Computed values

[r2SCAN meta-GGA] Zr₅Te₆ in P3̄m1, Ru_Zr center (site 1 of 4), 1 in 15: ΔE_sub = 3.51 eV
[r2SCAN meta-GGA] In₅Ag in P4/mmm: calculated energy gap = 0.00 eV
[HSE06 hybrid DFT] WNb₂Si₆ in C222, neutral V_W center, 36-atom cell, from the pure elements (remark: doubtful: it includes the strain energy of another functional's geometry): defect formation enthalpy ΔHf = 3.42 eV
[HSE06 hybrid DFT] Ga₄Au₃PdY₂ in P4̄m2, neutral V_Ga center (site 3 of 3), 30-atom cell, from the pure elements (remark: doubtful: it includes the strain energy of another functional's geometry): defect formation enthalpy ΔHf = 1.25 eV
[HSE06 hybrid DFT] NiUSrBaO₆ in F4̄3m: incompressibility = 128 GPa
[DFT (PBEsol)] MnW₂B₂ in P4/mbm, neutral Oᵢ center, 30-atom cell (remark: not the ground state; doubtful: the cells may be in different spin or electronic states, so their differences needn't come from the stated change): DOS within ~0.4 eV of EF = 0.505 states/eV per atom, spin polarisation near the Fermi level = 6.76 %, net spin magnetization integrated over the cell = 5.7 Bohr magnetons
[LAK] Cr3Si-type AlNb₃: DOS within ~0.4 eV of EF = 1.240 states/eV per atom
[r2SCAN+D3(BJ)] CuC₂N₃ in Cmcm, Fe_Cu center, 1 in 6: a = 3.375 Å, lattice constant b = 5.741 Å, lattice constant c = 15.50 Å, average bond length at the dopant site (2 nearest neighbors) = 1.889 Å, change in average atomic volume = -1.364 %
[SevenNet-0 (machine-learned potential)] La4CoSb2 in Cmmm (remark: doubtful: it relaxed to a cell whose proportions differ from the given one's by over 8%): volume per atom = 30.0 Å^3/atom
[DFT (PBEsol)] AgSr₅O₆ in C2/m, (010) face, 5.3 Å film: surface energy γ = 1.33 J/m2
[r2SCAN+D3(BJ)] Sn₄TaS₆Se₄ in P3m1: DOS within ~0.4 eV of EF = 0.171 states/eV per atom
[DFT (PBEsol)] ScTi2Co3 in P4/mmm: calculated energy gap = 0.00 eV
[optB88-vdW] RuCs₂F₂Br₄ in I4/mmm: magnetic moment = 0.22 μ_B/atom
[r2SCAN meta-GGA] NiCuLaGe₂ in P4/nmm: volume per atom = 17.5 Å^3/atom
[HSE06 hybrid DFT] MgP4 in P21/c, Sn substituting for P (4-fold site), 1 in 32: calculated maximum gap around the Fermi energy = 0.657 eV, calculated energy separation between the highest filled and lowest empty states = 0.657 eV, net spin magnetization integrated over the cell = 1 Bohr magnetons, largest atomic spin magnetic moment = 0.193 Bohr magnetons
[HSE06 hybrid DFT] PtSrSb in P6̄m2, (112̄0) face, 11.3 Å film (remark: doubtful: it includes the strain energy of another functional's geometry): surface energy γ = 0.89 J/m2